Calculated properties

When the reaction O-H* + HfCpCl3 → O-HfCl3* + CpH (HfCpCl3 = trichloro(cyclopentadienyl)hafnium) at a full inhibitor layer of acetic acid (bound by AcOH + OH* → C2H3O2* + H2O; 6.7 per nm²), less one molecule per cell, on amorphous HfO<sub>2</sub> surface with an OH density of 6.7 nm⁻² (1.19 nm² cell) is calculated with r2SCAN+rVV10 (remark: a surface atom is drawn up, over an unknown barrier; an unconfirmed saddle; one patch of a glass that a learned potential made), the d(H–C) of the reacting pair at the TS is 1.45 angstrom, the d(Hf–O) of the reacting pair at the TS is 2.03 angstrom, the d(O–H) of the reacting pair at the TS is 1.21 angstrom, the reacting Hf-C distance at the transition state, shortest of 5 is 3.44 angstrom and the longest reacting Hf–C bond distance in the transition-state structure, of 5 is 4.06 angstrom.